Simulation summary

rev-vdW-DF2//r2SCAN+rVV10 predicts that the reaction Ge-H* + Ru(tmm)(CO)3 → Ge-Ru(CO)3(tmm·H)* (Ru(tmm)(CO)3 = tricarbonyl(trimethylenemethane)ruthenium) on H-terminated Si$_{0.5}$Ge$_{0.5}$(100)-(2×1) (one H per dimer atom) (A = 1.22 nm² per cell) (remark: not checked against measurements; one random arrangement of the alloy) has a reaction energy (from the separated reactants to the adsorbed products) of -1.02 eV. r2SCAN with semicore states predicts that an O atom (bonded to 1 In, 1 Ga and 2 Zn at 1.84 to 2.38 Å) in amorphous phase of In-Ga-Zn-O with 2:1:1 cation stoichiometry (quenched sample no. 4, free of defects) (remark: such values missed their lab check; a learned potential made the glass) has a quadrupole coupling C_Q of ¹⁷O of 2.21 MHz. r2SCAN meta-GGA gives Sn at the (10-12)[1-210] symmetric tilt grain boundary in hcp Ru (substituting for Ru 1.3 Å from the boundary plane, one solute atom per 0.69 nm²) (remark: this method missed its lab check) a segregation energy from a substitutional site in bulk Ru (negative if bound) of -0.26 eV. r2SCAN on r2SCAN+rVV10 geometries predicts that a surface Zn atom (bonded to 2 O, and to C of the adsorbate; 1.4 Å below the adsorbate-free surface's top heavy atom) beside the adsorbed product of the step AlMe2* → AlMe* + Me* (earlier: AlMe3 monomer dissociates at its bond to Me) on InGaZnO$_4$ (amorphous, bare surface) (adsorbed at a surface density of 0.86 × 10¹⁴ per cm²) (remark: one small patch, and a learned potential made the glass; the product may have lower forms) has a Bader charge of Zn (ground state) of 1.15 e and a Bader charge of Zn (with the core hole, counting its charge) of 1.72 e. DFT (PBEsol) predicts that O randomly substituted for N in ditungsten nitride [I4$_1$/amd] (defect-to-lattice-site ratio 6.2:100, corresponding to 19% of the nitrogen positions) has a root-mean-square displacement of the atoms from their lattice sites of 0.09 Å and a largest principal strain against the perfect crystal at equal volume (in any cell, uncertain by up to 2 points) of 1.3 %. r2SCAN meta-GGA predicts that H_O (one H on an O site) in amorphous In-Ga-Zn oxide with In:Ga:Zn = 4:2:3 (charge: -1, H–Zn bond: 1.65 Å, H–Ga bond: 1.85 Å, nearest O to H: 2.50 Å) (remark: a learned potential made the glass; this method's wavenumbers just missed their lab check) has a highest harmonic wavenumber of H of 1487 cm-1 and a Bader charge of H of -0.48 e. r2SCAN+rVV10 gives the reaction N-H* + TiCl4 → N-TiCl3* + HCl (first ligand exchange) on AlN(10$\bar{1}$0), outermost Al atoms each bonded to one NH$_2$, outermost N atoms each bonded to one H (A = 0.93 nm² per surface cell) (remark: this method missed its lab check on barriers; other bonds change too) an activation barrier (from the adsorbed state) of 0.56 eV, a transition-state energy (relative to the separated reactants) of -1.10 eV, a reverse barrier (from the adsorbed products) of 1.13 eV and an overall barrier (largest rise from any state to a later one, desorption included) of 1.65 eV. r2SCAN+rVV10 predicts that the reaction Ru(tmm)(CO)3 → Ru(tmm)(CO)2* + CO (Ru(tmm)(CO)3 = tricarbonyl(trimethylenemethane)ruthenium) on amorphous WO$_3$ with an OH density of 4.1 nm⁻², as a model of native W oxide (A = 1.46 nm² per cell) (remark: one patch of a glass that a learned potential made) has a Ru-O distance at the transition state (a bond that the reaction forms) of 2.57 Å, a Ru-C distance at the transition state (a bond that the reaction breaks) of 2.74 Å and a lower bound on the transition state's imaginary frequency of 108 cm-1.